formula & symmetry & system & functional & remark & surface energy [J/m²] & lab value \\
\hline
wurtzite InN & P63mc & (10-10) surface, 9.2 Å film & PET-OMAD-S (machine-learned potential) & - & 1.32 & - \\
Ni3S2 & R32 & (10-11) surface, 12.0 Å film & DFT-r2SCAN & doubtful: it includes the strain energy of another functional's geometry & 0.81 & - \\
BiSI & Pnma & (010) surface, 6.2 Å film & PET-OMat-S+D3(BJ) (machine-learned potential) & - & 0.55 & - \\
(11-20) Ga$_2$PSb surface & P3m1, trigonal & 4.1 Å thick & DFT (LDA) & - & 0.52 & - \\
(1 0 0) AuTlSe$_2$ surface & I-4m2, tetragonal & 9.2 Å thick & PET-MAD-S 1.6 (machine-learned potential) & - & -0.06 & - \\
(0 0 1) FeSi-type chromium monosilicide surface & - & 4.5 Å thick & WC & doubtful: it includes the strain energy of another functional's geometry & 2.20 & - \\
(1 0 0) orthorhombic nickel monogermanide surface & Pnma, orthorhombic & 13.5 Å thick & PBE+rVV10L & doubtful: it includes the strain energy of another functional's geometry & 2.00 & - \\
PdNi & R-3m & (11-20) surface, 5.4 Å film & DFT-PBEsol & doubtful: it includes the strain energy of another functional's geometry & 2.30 & - \\
Hf2CN & Pmmn & (010) surface, 6.9 Å film & SevenNet-0 (machine-learned potential) & - & 1.46 & - \\
(1 0 0) WCrSi$_4$ surface & C2/m, monoclinic & 7.7 Å thick & DFT-PBEsol & doubtful & 2.61 & - \\
(0 1 0) baddeleyite-type titanium(IV) oxide surface & P2$_1$/c, monoclinic & 4.9 Å thick & DFT-PBEsol & - & 1.77 & TiO2 (rutile, P42/mnm): mean surface energy 2.2 J/m² (calorimetry) \\
(1 0 0) W$_2$Ga$_5$ surface & P4/mbm, tetragonal & 9.1 Å thick & DFT-PBE & doubtful: it includes the strain energy of another functional's geometry & 1.39 & - \\
(11-20) LaY surface & R3m, rhombohedral & 7.4 Å thick & DFT-PBEsol & doubtful: it includes the strain energy of another functional's geometry & 1.16 & - \\
(1 1 1) Cu3Au-type Pd$_3$Sn surface & - & 6.9 Å thick & DFT-PBE & doubtful: it includes the strain energy of another functional's geometry & 1.07 & - \\
(0001) NaMo$_3$S$_3$ surface & P6$_3$/m, hexagonal & 11.1 Å thick & DFT (LDA) & doubtful: it includes the strain energy of another functional's geometry & 1.27 & - \\
(1 1 0) B1 cadmium monoxide surface & - & 8.3 Å thick & PBE+D3 & - & 1.49 & CdO (Fm-3m): mean surface energy 0.5 J/m² (rough surface enthalpy from heat of dissolution of powder, heat of solution calorimetry) \\
(1 0 0) CdHgS$_2$ surface & Pca2$_1$, orthorhombic & 3.6 Å thick & DFT-r2SCAN & - & 0.26 & - \\
(1 0 0) Si$_3$C$_2$Ge surface & I-4m2, tetragonal & 4.9 Å thick & DFT-PBEsol & - & 1.55 & - \\
(1 0 0) SrNi$_2$As$_2$ surface & I4/mmm, tetragonal & 6.2 Å thick & SevenNet-l3i5 (machine-learned potential) & - & 0.84 & - \\
Nb2C & P-3m1 & (11-20) surface, 6.3 Å film & SevenNet-l3i5 (machine-learned potential) & - & 2.63 & - \\
(0 0 1) B20 RuGe surface & - & 7.3 Å thick & rSCAN & doubtful: it includes the strain energy of another functional's geometry & 1.80 & - \\
(0 0 1) Ti$_2$NbN$_3$ surface & I4/mmm, tetragonal & 12.8 Å thick & DFT-PBEsol & - & 1.62 & - \\
(1 1 0) CrCo$_2$Al surface & Fm-3m, cubic & 4.0 Å thick & DFT-PBEsol & - & 2.40 & - \\
(1 1 0) CdPdO$_2$ surface & Pmna, orthorhombic & 5.3 Å thick & DFT-r2SCAN & doubtful: it includes the strain energy of another functional's geometry & 1.16 & - \\
Zr2CN & P4/mmm & (110) surface, 6.9 Å film & DFT (LDA) & doubtful: it includes the strain energy of another functional's geometry & 1.83 & - \\
(0 0 1) scheelite hafnium germanate surface & - & 7.8 Å thick & DFT-PBEsol & - & 1.14 & - \\
(0 1 0) Ta$_2$Mo$_3$ surface & Fmmm, orthorhombic & 6.9 Å thick & EAM (force field) & - & 2.09 & - \\
zinc-blende GaSb & F-43m & (110) surface, 10.8 Å film & LAK & doubtful: it includes the strain energy of another functional's geometry & 0.55 & - \\
(1 1 0) Li$_2$ClF surface & P4/mmm, tetragonal & 7.2 Å thick & r²SCAN+D3(BJ) & doubtful: it includes the strain energy of another functional's geometry & 0.10 & - \\
(1 1 0) NiCuAl$_2$ surface & P4/mmm, tetragonal & 6.1 Å thick & MACE-MPA-0 (machine-learned potential) & - & 1.23 & - \\
(11-20) CaFCl surface & P6$_3$/mmc, hexagonal & 9.8 Å thick & DFT-PBEsol & doubtful: it includes the strain energy of another functional's geometry & 0.60 & - \\
(11-20) Cd$_2$Zn$_3$S$_4$Se surface & R3m, rhombohedral & 4.0 Å thick & DFT (LDA) & doubtful: it includes the strain energy of another functional's geometry & 0.48 & - \\